Calculated properties

[r2SCAN+U] Na2Ni3O7 [P-1]: volume per atom = 10.7 Å³/atom
[r2SCAN+rVV10] Br39 Cs36 Tl1 [Pmm2, no. 25]: volume per atom = 40.8 Å³/atom
[r2SCAN+rVV10] As11 I1 Mo1 Sb12 Te35 [Pm, no. 6]: calculated density = 6.13 g/cc, energy above the convex hull of competing phases = 49 meV/atom, cohesive energy = 2.75 eV per atom, DOS(EF) = 0.19 per eV per atom
[r2SCAN meta-GGA] Al5 Cs1 Ga2 Ge2 Si9 Th6 [P6̄m2, no. 187]: heat of formation = -0.47 eV per atom
[r2SCAN meta-GGA] V12C7 [R3m], no spin: calculated energy band gap = 0.00 eV
[r2SCAN+rVV10] Sc3Ge2Te [Pmmn]: heat of formation = -1.06 eV per atom
[r2SCAN meta-GGA] Ba1 Be1 O3 Sr1 [P2₁/c, no. 14]: volume per atom = 15.5 Å³/atom
[r2SCAN meta-GGA] Na3Mg2Zr8Cd3N4 [P-6m2]: calculated density = 5.15 g/cc, energy above the convex hull of competing phases = 41 meV/atom, cohesive energy = 4.55 eV per atom, DOS(EF) = 0.37 per eV per atom
[r2SCAN meta-GGA] Ca1 La1 Pt4 [F4̄3m, no. 216]: heat of formation = -1.11 eV per atom
[r2SCAN meta-GGA] Co2 Ga10 H1 Ti2 [I4mm, no. 107], non-spin-polarized: calculated density = 7.14 g/cc, cohesive energy = 3.53 eV per atom, DOS(EF) = 0.325 per eV per atom
[r2SCAN meta-GGA] EuGa3Nb12O35F [P1], (110) surface: surface energy γ = 0.58 J/m2
[optB86b-vdW] As4 Cs4 Hf1 Li2 Mg1 [I4̄2m, no. 121]: heat of formation = -0.75 eV per atom
[r2SCAN meta-GGA] Ga1 S2 Y1 [R3̄m, no. 166]: hydrogenic acceptor level depth EA − EV = 2.8 meV, effective Bohr radius of a hydrogenic acceptor = 61.4 angstrom, hydrogenic donor binding energy = 9.9 meV, donor Bohr radius = 16.6 angstrom, static dielectric constant for point-charge screening = 41.9
[G0W0@r2SCAN] La1 Lu1 S3 [Pnma, no. 62], start: r²SCAN: G0W0-corrected r2SCAN minimum direct band gap = 4.36 eV, energy difference between the lowest direct and fundamental quasiparticle gaps (G₀W₀, r²SCAN starting point) = 0.36 eV
[r2SCAN meta-GGA] B2 Pa1 [P6/mmm, no. 191]: total magnetic moment per atom = 0.00 μB/atom
[r2SCAN meta-GGA] Ni4 Si1 [I4/m, no. 87]: heat of formation = -0.29 eV per atom
[r2SCAN meta-GGA] Bi15 Ni27 S16 [P1, no. 1]: total magnetic moment per atom = 0.00 μB/atom
[r2SCAN meta-GGA] Mo6 Ni16 Si7 [Fm3̄m, no. 225]: calculated density = 8.45 g/cc, energy above the convex hull of competing phases = 13 meV/atom, cohesive energy = 5.28 eV per atom, DOS(EF) = 0.78 per eV per atom
[r2SCAN meta-GGA] Cr1 Nb1 O6 Sn1 [P4₂nm, no. 102]: volume per atom = 11.3 Å³/atom
[r2SCAN meta-GGA] Hf1 O20 Si8 Sr2(101) [I422, no. 97] (remark: may be polar): surface energy γ = 1.85 J/m2
[DFT (PBEsol)] Al1 Si5 Ta3(100) [C2, no. 5]: vacuum work function = 4.32 eV
[HSE06+D3] F24 P8 Pt1 Ru1 [Amm2, no. 38]: heat of formation = -2.37 eV per atom
[r2SCAN+rVV10] O1 Rb1 Se1 Te1 Zr2 [P4/mmm, no. 123]: volume per atom = 25.0 Å³/atom
[r2SCAN+rVV10] Mo2 N5 V1 [Cmcm, no. 63]: heat of formation = -0.45 eV per atom
[HSE06, as a correction to r2SCAN+rVV10] Ge1 O6 Si2(001) [C2, no. 5]: E_vac − E_VBM (HSE06) = 9.74 eV, HSE06 electron affinity = 2.94 eV
[r2SCAN+rVV10] Cu1 K1 P1 Rb1 [Pnma, no. 62]: calculated density = 3.24 g/cc, energy above the convex hull of competing phases = 41 meV/atom, cohesive energy = 2.73 eV per atom
[HSE06 hybrid DFT] gallium(III) sulfide (Ga₂S₃) [I4₁md, no. 109]: calculated energy band gap = 3.69 eV; vs lab value: Ga2S3 (α): optical gap = 3.42 eV (77 K)
[r2SCAN meta-GGA] Ga2 O12 Sr3 V3 [Ia3̄d, no. 230]: calculated energy band gap = 0.60 eV
[revTPSS] Ga1 Zr1 [I4₁/amd, no. 141]: total magnetic moment per atom = 0.00 μB/atom
[r2SCAN meta-GGA] Cu3Au-type Pt₃Zn: calculated energy band gap = 0.00 eV
[r2SCAN+rVV10] Ga2 Hf1 S4 [P3m1, no. 156]: calculated density = 4.78 g/cc, energy above the convex hull of competing phases = 4 meV/atom, cohesive energy = 4.79 eV per atom
[r2SCAN meta-GGA] Ca2 O3 Sr1(101̄) [C2/m, no. 12]: surface energy γ = 0.70 J/m2